Simulation summary

## trigonal silicon nitride (P31c, no. 159), α-Si3N4 prototype, [11-20] shear on (0001), all other stresses held at zero
DFT-PBEsol results
remark: the indices depend on the axes' setting, which may be turned 180° about c from the usual one
shear force per unit deformed area at 21% shear strain: 25.6 GPa
shear force per unit deformed area at 24.5% shear strain: 30.0 GPa
shear force per unit deformed area at 28% shear strain: 34.5 GPa
shear force per unit deformed area at 31.5% shear strain: 38.7 GPa
shear force per unit deformed area at 35% shear strain: 42.2 GPa
shear force per unit deformed area at 36.1% shear strain: 42.7 GPa

## cubic trimolybdenum silicide (Pm-3n, no. 223), Cr3Si structure, sheared on the (011) plane in the [100] direction, all other stresses zero
DFT-PBEsol results
remark: past the first instability in r2SCAN
shear force per unit deformed area at 28% shear strain: 23.5 GPa
shear force per unit deformed area at 31.5% shear strain: 23.4 GPa
shear force per unit deformed area at 35% shear strain: 22.4 GPa

## indium phosphide (F-43m, no. 216), ordered alloy formed by replacing 1 out of every 8 In atoms with B, neutral In7BP8 supercell, space group F-43m, (111)[11-2] shear, all other stress components relaxed
DFT-PBEsol results
shear force per unit deformed area at 21% shear strain: 3.43 GPa
shear force per unit deformed area at 24.5% shear strain: 3.59 GPa
shear force per unit deformed area at 28% shear strain: 3.66 GPa
shear force per unit deformed area at 29.8% shear strain: 3.65 GPa
shear force per unit deformed area at 31.5% shear strain: 2.19 GPa

## tetragonal Ru2Al3 (I4/mmm, no. 139), Os2Al3 structure, sheared on the (010) plane in the [100] direction, all other stresses zero
DFT-r2SCAN results
shear force per unit deformed area at 1.4% shear strain: 1.93 GPa
shear force per unit deformed area at 3.5% shear strain: 4.81 GPa
shear force per unit deformed area at 7% shear strain: 9.45 GPa
shear force per unit deformed area at 10.5% shear strain: 13.6 GPa
shear force per unit deformed area at 14% shear strain: 17.2 GPa
shear force per unit deformed area at 17.5% shear strain: 20.2 GPa

## cubic magnesium aluminate (Fd-3m, no. 227), spinel structure, sheared along [1-10] on (111), with the other stress components free to relax
DFT-r2SCAN results
remark: past the first instability in r2SCAN
shear force per unit deformed area at 28% shear strain: 13.9 GPa
shear force per unit deformed area at 31.5% shear strain: 15.8 GPa
shear force per unit deformed area at 35% shear strain: 17.5 GPa
shear force per unit deformed area at 38.5% shear strain: 18.6 GPa
shear force per unit deformed area at 42% shear strain: 18.8 GPa
shear force per unit deformed area at 43.8% shear strain: 18.6 GPa

## rhombohedral germanium telluride (R3m, no. 160), polar rhombohedral structure, shear on the (11-20) plane along [-1101], other stress components relaxed
DFT-r2SCAN results
remark: the structure may change to another form before the highest stress
shear force per unit deformed area at 5.7% shear strain: 1.91 GPa
shear force per unit deformed area at 6.1% shear strain: 2.03 GPa
shear force per unit deformed area at 7% shear strain: 2.22 GPa
shear force per unit deformed area at 8.8% shear strain: 2.53 GPa
shear force per unit deformed area at 10.5% shear strain: 2.70 GPa
shear force per unit deformed area at 11.3% shear strain: 2.72 GPa

## cubic scandium trialuminide (Pm-3m, no. 221), L1₂, (110) plane, [001] shear direction, other stresses zero
RPBE results
shear force per unit deformed area at 21% shear strain: 11.4 GPa

## hexagonal ruthenium (P6_3/mmc, no. 194), (11-22)[-1-123] shear loading, all other σij = 0
DFT-PBEsol results
remark: past the first instability in r2SCAN
shear force per unit deformed area at 10.5% shear strain: 21.9 GPa
shear force per unit deformed area at 12.2% shear strain: 24.0 GPa
shear force per unit deformed area at 14% shear strain: 25.4 GPa
shear force per unit deformed area at 15.2% shear strain: 25.6 GPa
shear force per unit deformed area at 17.5% shear strain: 24.6 GPa

## tetragonal titanium aluminide (P4/mmm, no. 123), L1₀ structure, shear on the (001) plane in the [110] direction, all other stress components relaxed
RPBE results
shear force per unit deformed area at 1.4% shear strain: 1.50 GPa
shear force per unit deformed area at 3.5% shear strain: 3.71 GPa
shear force per unit deformed area at 7% shear strain: 7.17 GPa
shear force per unit deformed area at 10.5% shear strain: 10.2 GPa
shear force per unit deformed area at 14% shear strain: 12.6 GPa
shear force per unit deformed area at 17.5% shear strain: 14.2 GPa

## tetragonal ruthenium dioxide (P4_2/mnm, no. 136), rutile structure, shear on the (110) plane in the [001] direction, remaining stresses relaxed to zero
DFT-PBEsol results
shear force per unit deformed area at 21% shear strain: 23.3 GPa
shear force per unit deformed area at 24.5% shear strain: 26.4 GPa

## cubic silver (Fm-3m, no. 225), (110)[001] shear loading, all other σij = 0
DFT-r2SCAN results
shear force per unit deformed area at 1.4% shear strain: 0.58 GPa
shear force per unit deformed area at 3.5% shear strain: 1.48 GPa
shear force per unit deformed area at 7% shear strain: 3.02 GPa
shear force per unit deformed area at 10.5% shear strain: 4.38 GPa
shear force per unit deformed area at 14% shear strain: 5.46 GPa

## tetragonal pentamolybdenum trisilicide (I4/mcm, no. 140), W5Si3 structure, sheared on the (110) plane in the [001] direction, all other stresses zero
DFT-r2SCAN results
shear force per unit deformed area at 1.4% shear strain: 1.61 GPa
shear force per unit deformed area at 3.5% shear strain: 3.99 GPa
shear force per unit deformed area at 7% shear strain: 7.75 GPa
shear force per unit deformed area at 10.5% shear strain: 11.1 GPa
shear force per unit deformed area at 14% shear strain: 14.0 GPa
shear force per unit deformed area at 17.5% shear strain: 16.3 GPa

## MoS2 (P63/mmc), 2H polytype, in shear on (0001) along [2-1-10], other stresses relaxed
r²SCAN+rVV10 results
shear force per unit deformed area at 1.4% shear strain: 0.21 GPa
shear force per unit deformed area at 3.5% shear strain: 0.49 GPa
shear force per unit deformed area at 5.2% shear strain: 0.62 GPa
shear force per unit deformed area at 6.1% shear strain: 0.65 GPa
shear force per unit deformed area at 7% shear strain: 0.65 GPa
shear force per unit deformed area at 7.9% shear strain: 0.64 GPa

## tetragonal tin dioxide (P4_2/mnm, no. 136), rutile structure, shear on the (001) plane in the [010] direction, remaining stresses relaxed to zero
DFT-PBEsol results
shear force per unit deformed area at 21% shear strain: 16.1 GPa
shear force per unit deformed area at 24.5% shear strain: 18.0 GPa
shear force per unit deformed area at 28% shear strain: 19.8 GPa
shear force per unit deformed area at 31.5% shear strain: 21.5 GPa
shear force per unit deformed area at 33.2% shear strain: 22.0 GPa
shear force per unit deformed area at 35% shear strain: 21.9 GPa

## cubic beryllium telluride (F-43m, no. 216), (111)[11-2] shear loading, all other σij = 0
DFT-PBEsol results
shear force per unit deformed area at 42% shear strain: 6.18 GPa
shear force per unit deformed area at 45.5% shear strain: 6.24 GPa
shear force per unit deformed area at 49% shear strain: 6.26 GPa
shear force per unit deformed area at 52.5% shear strain: 6.27 GPa
shear force per unit deformed area at 56% shear strain: 6.21 GPa

## AlN (F-43m), in shear on (111) along [11-2], other stresses relaxed
RPBE results
shear force per unit deformed area at 21% shear strain: 9.56 GPa
shear force per unit deformed area at 24.5% shear strain: 10.3 GPa
shear force per unit deformed area at 28% shear strain: 11.0 GPa
shear force per unit deformed area at 31.5% shear strain: 11.6 GPa
shear force per unit deformed area at 35% shear strain: 12.1 GPa
shear force per unit deformed area at 36.8% shear strain: 12.1 GPa